Simulation summary

* C DB with three Si nearest neighbours near the interface of SiO₂/4H-SiC, polar faces, 0.8 Å into the 4H-SiC from interface 2, the C face, (000-1), of 4H-SiC against SiO2, total charge 0, reaction: C• + H2 → C-H + H: RPBE (remark: one path at one site in one model; the products have a lower arrangement; the same calculation in HSE06 missed its lab check) formation energy of the final state from the neutral dangling bond and gas-phase H₂ 0.96 eV
* amorphous Al₂O₃ slab with a coverage of 7.2 OH nm⁻², holding the Ru(dmbd)(CO)₂ fragment left when Ru(dmbd)(CO)₃ loses CO, reaction Ru(dmbd)(CO)2* + H2 → Ru(dmbd)(CO)2(H2) (which leaves the surface), lateral cell area 1.11 nm², under 10 Pa of gas: transition-state theory on optB88-vdW//r2SCAN+rVV10 (remark: not checked against measurements; one patch of a glass that a learned potential made; the slab has a lower form) Arrhenius activation energy of the reaction from the adsorbed state at 250 °C 0.74 eV, log10 of the rate constant from the adsorbed state in s⁻¹ at 250 °C 4.7, base-10 logarithm of the reverse rate coefficient in s⁻¹ at 250 °C 10.0, Arrhenius-form activation energy for release of the gaseous product from the surface at 250 °C 0.79 eV, log10 of the first-order rate constant for desorption of the gaseous product in s⁻¹ at 250 °C 10.5, log10 of the probability of reaction per gas-surface collision at 250 °C -7.5
* the reaction Ru(CH2CHCHCH2)* → Ru(CH2CHCHCH)* + H* on Ru(10-15): r2SCAN+rVV10//rev-vdW-DF2 (remark: the same calculation in rev-vdW-DF2 missed its lab check) activation energy (E_a) relative to the adsorbed reactant state 0.58 eV
* As₂Se₃ (C2/m, no. 12), Ru atom occupying an As lattice site (RuAs), 4i Wyckoff site, 6 Se neighbours, mean distance 2.68 Å, chemical potentials set to the elemental phases: rev-vdW-DF2 with HSE06 band edges (remark: not checked against measurements) ΔH_f (E_F = E_VBM + E_g/2) 0.07 eV, most stable charge state with the Fermi level at midgap 0.00 e
* the gas-phase dissociation BF(OH2)⁺ → BF⁺ + H2O: ωB97M-V//ωB97X-D3(BJ) (remark: not checked against measurements) dissociation energy at 0 K 3.05 eV
* gas-phase reaction La(nPr)3 → LaH(nPr)2 + propene: ωB97M-V//PBE0-D3(BJ) (remark: not checked against measurements) reaction enthalpy change, ΔH_rxn (298 K) 110.5 kJ/mol, ΔG_r at 298 K and 1 bar 54 kJ/mol, ΔG_r at 500 K and 1 bar 14 kJ/mol, ΔG_r at 700 K and 1 bar -27 kJ/mol
* gaseous Nb(O)H2, name: dihydridooxoniobium: ωB97X-D3(BJ) energy of zero-point vibrations 0.395 eV
* Si(100)-(2×1), with one H on each dimer atom, reaction Si-H* + Si2H6 → Si-SiH3* + SiH4 (ligand exchange on a hydrogen-ended surface), 1.18 nm² cell: r2SCAN+rVV10 outward dipole moment of the cell at the transition state relative to the unreacted surface -0.03 e Å, Hirshfeld charge at the TS geometry of the H atom taking part in the reaction -0.05 e, net change over the step in the simulation cell's out-of-plane dipole (positive outwards, initial surface to final surface, any gas-phase product removed) -0.01 e Å
* amorphous InGaZnO4, In atom (neighbours O at 2.11, 2.16, 2.16, 2.18 and 2.27 Å; nearest metal Zn at 3.05 Å; 2.26 Å from the defect) at an O vacancy (charge +1; the missing O was bonded to 3 In and 1 Ga; nearest metals In at 2.1 Å, In at 2.3 Å, Ga at 2.3 Å, In at 2.5 Å and Ga at 3.4 Å): r2SCAN meta-GGA (remark: a learned potential made the glass; it may ionize in a larger cell; this form is never the stable one in HSE06) N_s↑ − N_s↓ in the atom's PAW sphere 0.026 electrons, p-projected spin density integrated over the atomic PAW sphere 0.010 electrons, d spin density integrated over the atom's PAW sphere 0.003 electrons
* CsCl-type GaRh, r2SCAN-optimized geometry: HSE06 hybrid DFT ρ₀λ product (constant mean free path approximation) 15.6 ×10⁻¹⁶ Ω m²
* an isolated pair of neutral Ar and Rb atoms, lowest electronic state found: scalar-relativistic r2SCAN highest occupied molecular orbital energy at a separation of 1.8 Å -2.36 eV, highest occupied molecular orbital energy at a separation of 2 Å -2.31 eV, highest occupied molecular orbital energy at a separation of 2.2 Å -2.29 eV, highest occupied molecular orbital energy at a separation of 2.4 Å -2.29 eV, highest occupied molecular orbital energy at a separation of 2.6 Å -2.30 eV, highest occupied molecular orbital energy at a separation of 2.8 Å -2.31 eV
* amorphous In-Ga-Zn-O (In:Ga:Zn = 2:1:2), O atom (bonded to 1 In, 1 Ga and 1 Zn; 2.56 Å from the defect) at an O vacancy (charge +2; the missing O was bonded to 2 In and 1 Zn; nearest metals In at 2.1 Å, In at 2.4 Å, Zn at 2.7 Å, Ga at 3.1 Å and Zn at 3.4 Å): r2SCAN meta-GGA (remark: such values missed their lab check; a learned potential made the glass; the sign means little, as η is near 1) electric quadrupole coupling constant C_Q of the O-17 nucleus 5.35 MHz, quadrupolar asymmetry parameter η_Q 0.99
* the gas-phase reaction Sn(iPr)(NMe2)3 → Sn(NMe2)3 + iPr: a collision-limit estimate on ωB97M(2)//PBE0-D3(BJ) (remark: not checked against measurements) upper limit of log10 k∞ (k∞ in s⁻¹) at 200 °C -6.2, upper limit of log10 k∞ (k∞ in s⁻¹) at 300 °C -1.6, upper limit of log10 k∞ (k∞ in s⁻¹) at 400 °C 1.7
* two-atom system of uncharged H and Kr in free space, lowest-energy electronic solution found, head-on encounter, energy as E_CM: scalar-relativistic LDA (remark: not checked against measurements) apsis of the collision at 1 eV 1.622 angstrom, apsis of the collision at 3 eV 1.304 angstrom, apsis of the collision at 10 eV 0.976 angstrom, apsis of the collision at 30 eV 0.731 angstrom, apsis of the collision at 100 eV 0.4915 angstrom, apsis of the collision at 300 eV 0.3063 angstrom
* polar o-ZrO₂ co-doped with cation-site Ta (3.12%) and anion-site N (1.56%), all stresses relaxed to zero, one SQS model Zr₃₁TaO₆₃N, homogeneous (not domain-wall) switching with polar and spacer layers swapped: r2SCAN+rVV10 (remark: not checked against measurements) energy of the switched state referenced to the as-built state, dopants staying on the same sites 5.7 meV per formula unit, P_s = ΔP/2 along the c axis 53.9 μC/cm2
* a-In-Ga-O (cation ratio In:Ga = 1:1), In atom (bonded to 5 O; to 6 O without the defect; 2.60 Å from the defect) at interstitial H (charge +1; as a hydroxyl; nearest metals Ga at 2.4 Å, In at 2.6 Å, In at 2.6 Å, In at 2.9 Å and In at 3.2 Å): r2SCAN meta-GGA (remark: such values missed their lab check, which had only other elements; a learned potential made the glass) C_Q(¹¹⁵In) 347 MHz, quadrupolar asymmetry parameter η_Q 0.25
* (110)-oriented rutile TiO₂ with a bare surface, reaction Ti(OCH3)* + CH3OH(g) → Ti(OCH3)2* + H* (on O) at a top Ti atom (originally bonded to 5 O), surface area of 1.15 nm² per cell: rev-vdW-DF2//r2SCAN+rVV10 (remark: not checked against measurements; a state may be metastable; sensitive to the slab's thickness) reaction energy ΔE for taking up the ligand -0.04 eV
* ordered Hf₀.₅Zr₀.₅O₂ (P1̄, no. 2), interstitial Na (Naᵢ), chemically ordered alloy: HSE06 hybrid DFT (remark: this charge state isn't settled) closest sodium–oxygen distance, charge state -1 2.07 angstrom
* polar o-Hf₀.₅Zr₀.₅O₂ co-doped on the cation sublattice with Y (3.12%) and Ta (3.12%), zero stress, single Hf₁₅Zr₁₅YTaO₆₄ SQS, homogeneous polarization switching via Pbcm, O ions crossing the cation planes: GGA-PBEsol (remark: the same calculation in r2SCAN+rVV10 missed its lab check; real films switch at far lower fields) intrinsic coercive field from the maximum slope of the switching path, forward 16.7 MV/cm, intrinsic coercive field from the maximum slope of the switching path, backward 17.1 MV/cm
* B at the Ir(111)‖3C-SiC(111) coincidence interface, SiC being Si-terminated, area per solute 0.77 nm², supercell with 4:3 surface cells, rotation angle 30°, in-plane strains in SiC of 1.9% and 1.9%: RPBE (remark: not checked against measurements; an idealized interface, with no sites tried inside the SiC) impurity segregation energy at the preferred site with respect to an interstitial position in bulk Ir (negative = exothermic) -1.05 eV
* HfRh3B (Pm-3m), r2SCAN structure: GGA-PBEsol (remark: its Fermi surface is small, so slight doping could change this greatly; it has a gap, or nearly one, in some functional, so may be no metal) ρ₀λ product (constant mean free path approximation) 537 ×10⁻¹⁶ Ω m²
* the gas-phase ion-pair formation e⁻ + SiCl3(SH) → SiCl3⁺ + SH⁻ + e⁻: r2SCAN-D4//ωB97X-D3(BJ) (remark: not checked against measurements) thermodynamic threshold energy at 0 K 9.39 eV
* LaAlO₃ with an amorphous structure, reaction La-O + NH3 → La-NH2 + H-O of one molecule with one La-O bond, at one 2.37 Å bond picked for a low product, with the attacked La bonded to 6 O, and the leaving O to 4 La at angles of 96°, 115° and 138° to the bond: r2SCAN+rVV10 (remark: a learned potential made the glass; other bonds change too; the attacked bond doesn't fully break) ZPE correction to the TS energy (relative to the gas-phase molecule and the empty glass) 0.02 eV, zero-point vibrational energy correction to the reaction energy (isolated molecule and bare glass as reactants) 0.10 eV
* bare TiN(100), reaction [C6H3N3]H* + RuO4 → [C6H3N3]ORuO2(OH)* at a full inhibitor layer of benzotriazole (bound by benzotriazole → C6H4N3* + ½ H2; 5.0 per nm²), less one molecule per cell,, 1.78 nm² cell, gas at 10 Pa: transition-state theory on r2SCAN+rVV10 (remark: not checked against measurements; the adsorbed precursor is ionized, so this holds only at about one per cell; with estimated vibrations) log10 of the prefactor of the reaction from the adsorbed state in s⁻¹ at 250 °C 11.7, log10 of the rate constant from the adsorbed state in s⁻¹ at 250 °C 2.0
* gaseous SiMe2(NH2)2, name: diaminodimethylsilane: ωB97M-V//ωB97X-D3(BJ) contribution of nitrogen 2p atomic orbitals to the molecular orbital that loses an electron on vertical ionization 64 %, contribution of carbon 2p atomic orbitals to the molecular orbital that loses an electron on vertical ionization 26 %, root-mean-square radius of the orbital emptied on vertical ionisation 2.0 angstrom
* gas-phase reaction Al(SiH3)Cl2 → AlCl2 + SiH3: a collision-limit estimate on ωB97M-V//PBE0-D3(BJ) (remark: not checked against measurements) upper limit of log10 k∞ (k∞ in s⁻¹) at 200 °C -14.7, upper limit of log10 k∞ (k∞ in s⁻¹) at 300 °C -9.0, upper limit of log10 k∞ (k∞ in s⁻¹) at 400 °C -5.0
* gaseous SnCl2(CO), name: carbonyldichlorotin: binary-encounter-Bethe (BEB) theory on Hartree-Fock orbitals with an ωB97M-V threshold (remark: not checked against measurements) 70 eV total electron ionisation (EI) cross-section 12.6 Å², 100 eV total electron ionisation (EI) cross-section 12.1 Å², 200 eV total electron ionisation (EI) cross-section 9.37 Å², 500 eV total electron ionisation (EI) cross-section 5.40 Å², 1000 eV total electron ionisation (EI) cross-section 3.25 Å²
* uncovered (111) face of iridium, surface Ir atom (bonded to H and 9 Ir; level with the adsorbate-free surface's top heavy atom; one of 2 alike) beside reacted SiH2Cl2 (split into Cl2Si (on Ir) and 2 × H (on Ir)), coverage = 0.98/nm2: r2SCAN+rVV10 (remark: other products may be lower) iridium–hydrogen bond length 1.87 angstrom, smallest bonded Ir–Ir distance 2.63 angstrom, maximum Ir–Ir bond length 2.76 angstrom
* Σ43 (335)[1-10] symmetric tilt grain boundary in bcc Ta: r2SCAN meta-GGA (remark: a lower structure may exist; may depend on the cell's size) largest cavity radius, center to nearest nucleus 2.12 angstrom
* zinc-blende AlP (F-43m), Sb on Al's site, charge +2, no free-carrier scattering, 1e20 defects/cm³: r2SCAN + T-matrix and Boltzmann transport (remark: this method missed its lab check on dopants that give free carriers) ⟨τ_ph-def⁻¹⟩ at 1 THz (mass difference only) 0.52 ns⁻¹, ⟨τ_ph-def⁻¹⟩ at 1.5 THz (mass difference only) 4.0 ns⁻¹, ⟨τ_ph-def⁻¹⟩ at 2 THz (mass difference only) 28 ns⁻¹, ⟨τ_ph-def⁻¹⟩ at 3 THz (mass difference only) 220 ns⁻¹, ⟨τ_ph-def⁻¹⟩ at 4 THz (mass difference only) 73 ns⁻¹, ⟨τ_ph-def⁻¹⟩ at 6 THz (mass difference only) 58 ns⁻¹
* formation of Mo(HCOO)(OH)Br₂ from MoO₂Br₂ and HCHO via gas-phase addition: PBE0-D3(BJ)//ωB97X-D3(BJ) (remark: not checked against measurements) singlet TS enthalpy at 298 K with respect to the isolated reactants (step 2 of 2) 179.8 kJ/mol
* gaseous InMe2(OSiMe3), name: dimethyl(trimethylsiloxo)indium: ωB97M-V//ωB97X-D3(BJ) (remark: not checked against measurements) vertical IP 9.27 eV, adiabatic ionization potential 8.53 eV, adiabatic electron affinity (EA_a) 0.69 eV, vertical detachment energy of the anion 1.63 eV